DFT results

Compound; Symmetry; Theory; Result
La2CoGeO6; P21/c; r²SCAN+U; "occupation n_5d per La atom 1.1; occupied La 5d band centre relative to the VBM -3.21 eV; occupation n_4f per La atom 0.2; occupied La 4f band centre relative to the VBM -2.29 eV; occupation n_3d per Co atom 7.2; occupied Co 3d band centre relative to the VBM -2.60 eV"
Cu3Ga; I4/mmm; r2SCAN meta-GGA; "orbital-resolved DOS at EF for Cu 3d (eV⁻¹ per Cu atom) 0.094; orbital-resolved DOS at EF for Ga 4s (eV⁻¹ per Ga atom) 0.088; orbital-resolved DOS at EF for Ga 4p (eV⁻¹ per Ga atom) 0.44"
Ni2CoV3(PO4)6; P1; r²SCAN+U shifted to the HSE06 gap; "real part of the refractive index at 589 nm with the electric field 43° off the a axis 2.16; refractive index n for 589 nm light polarised almost normal to the a–b plane 2.18; principal refractive index at 589 nm (17° from b) 2.20"
SrIrGe₂; Cmcm, no. 63; r2SCAN meta-GGA; "C_abs/V of a small sphere in water (400–700 nm) 25 μm²/μm³; C_abs/V of a small sphere in water (700–1350 nm) 7.1 μm²/μm³"
BaAg₂AsSe₄; I222, no. 23; r²SCAN+rVV10; density of states at the Fermi energy 0.51 per eV per atom
Cs2NbI4Br2; I4/mmm; r²SCAN+rVV10 shifted to the HSE06 gap; "long-wavelength index of refraction 2.09; electronic dielectric constant 4.38; refractive index n (λ = 589 nm) 2.26; double refraction at long wavelengths 0.028; double refraction for 589 nm light 0.065; photon energy hν at the 1 per micron onset of direct absorption 2.61 eV"
Ni₅Cu₂Sb; I4/mmm, no. 139; r2SCAN meta-GGA; "orbital-resolved DOS at EF for Ni 3d (eV⁻¹ per Ni atom) 0.75; orbital-resolved DOS at EF for Cu 3d (eV⁻¹ per Cu atom) 0.19; orbital-resolved DOS at EF for Sb 5s (eV⁻¹ per Sb atom) 0.023; orbital-resolved DOS at EF for Sb 5p (eV⁻¹ per Sb atom) 0.36"
Ag2MgCoF6; P21/c; r²SCAN+U; heat of formation -2.34 eV atom⁻¹
Fr₂ZnF₄; I4/mmm, no. 139; HSE06 hybrid DFT; "calculated minimum direct band gap 7.13 eV; calculated Eg (with SOC) 6.33 eV; calculated lowest direct energy gap with spin–orbit effects 6.64 eV"
SrPtF5; C2/c; HSE06 hybrid DFT; calculated Eg (with SOC) 0.00 eV
Hf₃N; P6₃22, no. 182; r2SCAN meta-GGA; "real part of the relative permittivity at 633 nm 1.4; imaginary permittivity ε″ at 633 nm 16"
ZnInCl₅; C2/c, no. 15; r²SCAN+rVV10; occupied Cl 3p band centre relative to the VBM -1.44 eV
Li₂Mg₂(SO₄)₃; Pbcn, no. 60; r2SCAN meta-GGA; "principal component of the electric field gradient at the lithium site 0.107 ×10²¹ V/m²; quadrupole asymmetry parameter for lithium 0.74; absolute value of eQV_zz/h at the lithium nucleus 0.103 MHz; Li NQR frequency ν_NQR (highest line) 0.056 MHz; principal component of the electric field gradient at the magnesium site 0.25 ×10²¹ V/m²; quadrupole asymmetry parameter for magnesium 0.48"
Ba₂Rh₄BiSb₃; P4̄m2, no. 115; r2SCAN meta-GGA; calculated Eg (with SOC) 0.00 eV
Sc₄ZrNi₂Bi; I4/mcm, no. 140; r2SCAN meta-GGA; "absolute value of eQV_zz/h at the zirconium nucleus 44.5 MHz; Zr NQR frequency ν_NQR (highest line) 13.3 MHz; principal component of the electric field gradient at the nickel site 4.21 ×10²¹ V/m²; quadrupole asymmetry parameter for nickel 0.03; absolute value of eQV_zz/h at the nickel nucleus 16.5 MHz; Ni NQR frequency ν_NQR (highest line) 8.24 MHz"
CeInTe₂; R3̄m, no. 166; r²SCAN+rVV10; "principal component of the electric field gradient at the indium site -0.58 ×10²¹ V/m²; quadrupole asymmetry parameter for indium 0.01; absolute value of eQV_zz/h at the indium nucleus 10.8 MHz; In NQR frequency ν_NQR (highest line) 1.80 MHz; principal component of the electric field gradient at the tellurium site 4.76 ×10²¹ V/m²; quadrupole asymmetry parameter for tellurium 0.00"